Computed values

According to DD-PBE0, the F_O defect in amorphous InGaZnO$_4$ with a low mass density of 5.53 g cm⁻³ (threefold O site in the pristine host, with Ga at 1.81 Å, Zn at 1.92 Å and In at 2.13 Å) (remark: a learned potential made the glass; not checked against measurements; one site in one model) has a Fermi level, counted upwards from the conduction band minimum, at which the ion takes two electrons and parts into a neutral O vacancy and a distant ion (charge +1) of -0.30 eV.
At the r²SCAN level, substitutional F on the O site in amorphous In-Zn-O (In:Zn = 1:5) (on the site of a host O formerly bound to Zn (1.93 Å), Zn (1.99 Å), Zn (2.04 Å) and Zn (2.07 Å)) (remark: a learned potential made the glass; not checked against measurements; one site in one model) shows a Fermi level, counted upwards from the conduction band minimum, at which the ion takes two electrons and parts into a neutral O vacancy and a distant ion (charge +1) of 1.53 eV.